Calculated properties

Task: estimate the PBEsol result for Si: the Si(001) surface with 1 N, 1 O and 1 Si added, structure d1609e.
Answer: energy difference ΔE with respect to the starting configuration 1.35 eV

Task: estimate the PBEsol result for SiO2: α-quartz with 1 O and 1 P added, and 1 Si removed, in charge state +1, structure 242c0b.
Answer: energy difference ΔE with respect to the starting configuration -2.19 eV

Task: estimate the PBEsol result for HfO2: monoclinic HfO2 with 1 F, 3 O and 1 Si added, and 1 Hf removed, in charge state −1, structure 492176.
Answer: energy difference ΔE with respect to the starting configuration -2.45 eV

Q: What does DFT (r2SCAN) give for WS2: monolayer WS2 with 1 O and 2 H added, and 2 W removed, structure 2048aa?
A: The energy difference ΔE with respect to the starting configuration is -0.14 eV.

Q: What does PBEsol give for CdTe: CdTe with 1 As and 3 Se added, and 3 Te removed, in charge state +1, structure c72f95?
A: The energy difference ΔE with respect to the starting configuration is 0.15 eV.

Task: estimate the PBEsol result for Al2O3: α-Al2O3 with 1 C, 1 N and 1 H added, and 1 Al removed, in charge state −1, structure c297f9.
Answer: energy difference ΔE with respect to the starting configuration -8.42 eV

Q: What does DFT (r2SCAN) give for GaN: GaN with 2 C and 1 Si added, and 1 Ga and 1 N removed, in charge state +2, structure 0b7c1b?
A: The energy difference ΔE with respect to the starting configuration is -1.69 eV.

Task: estimate the PBEsol result for SiC: 4H-SiC with 4 C and 1 H added, structure 6c70ca.
Answer: energy difference ΔE with respect to the starting configuration -0.33 eV

Q: What does PBEsol give for In2O3: In2O3 with 1 F and 2 H added, structure f3ecdc?
A: The energy difference ΔE with respect to the starting configuration is 0.47 eV.

Task: estimate the DFT (r2SCAN) result for AlN: AlN with 3 H added, in charge state +1, structure 7f8ff5.
Answer: energy difference ΔE with respect to the starting configuration 0.36 eV

Q: What does PBEsol give for TiN: the TiN(001) surface with 3 O added, structure 2f8171?
A: The energy difference ΔE with respect to the starting configuration is -2.41 eV.

Task: estimate the PBEsol result for InSe: monolayer InSe with 1 Au and 2 O added, and 1 Se removed, structure b30d55.
Answer: energy difference ΔE with respect to the starting configuration -3.20 eV

Q: What does DFT (r2SCAN) give for MoS2: monolayer MoS2 with 1 H added and 3 Mo removed, structure 856c11?
A: The energy difference ΔE with respect to the starting configuration is -2.35 eV.

Q: What does DFT (r2SCAN) give for ZrO2: monoclinic ZrO2 with 2 C and 1 Y added, and 1 Zr removed, in charge state −1, structure 134a9f?
A: The energy difference ΔE with respect to the starting configuration is -0.56 eV.

Task: estimate the PBEsol result for Ge: germanium with 1 F and 1 Ge added, in charge state +1, structure b1667c.
Answer: energy difference ΔE with respect to the starting configuration -0.04 eV